Computed values

Q: What does r²SCAN+rVV10 with HSE06 band edges give for Si2CN4(100)/BaMg2Bi2(0001)?
A: The ΔEv (Si2CN4 relative to BaMg2Bi2) is -2.93 eV and the ΔEc (Si2CN4 relative to BaMg2Bi2) is 2.27 eV.

Task: estimate the r²SCAN with HSE06 band edges result for the ZrGa/Ge(100) metal-semiconductor junction (remark: this method failed its lab check).
Answer: φBn 0.24 eV and φBp 0.41 eV

Q: What does r²SCAN+rVV10 give for ZnGa2O4(110) with an AlAs(110) overlayer?
A: The interface separation energy is 1.59 J/m2, the minimum atom–atom distance between film and substrate is 1.80 Å and the interface dipole potential step ΔV is 0.08 eV.

Q: What does r²SCAN+rVV10 with HSE06 band edges give for BiOBr on GeS?
A: The ΔEc (BiOBr relative to GeS) is -1.754 eV.

Q: What does r2SCAN give for a-Ta0.6Ge0.4O2.3/Ge7Sn (remark: a learned potential made the glass; this method failed its lab check)?
A: The gate insulator density ρ_ins is 5.587 g/cm3 and the ion-clamped dielectric constant of the insulator is 3.335.

Task: estimate the r²SCAN+rVV10 result for R3m MoS2(0001) on F-43m GaAs(110).
Answer: interface separation energy 0.26 J/m2, minimum atom–atom distance between film and substrate 3.41 Å and interface dipole potential step ΔV 0.15 eV

Task: estimate the HSE06+SOC result for ZnS1−xTex (x = 0.375)/In0.0625Al0.125Ga0.8125As on Ge(110) (remark: this method failed a lab check: barrier for electrons).
Answer: ΔEc (In0.0625Al0.125Ga0.8125As relative to ZnS0.625Te0.375) -0.066 eV

Task: estimate the r²SCAN+rVV10 result for hexagonal ZnS(0001)A [4H polytype] with a PtIn2(111) overlayer.
Answer: minimum atom–atom distance between film and substrate 2.33 Å and interface dipole potential step ΔV -0.96 eV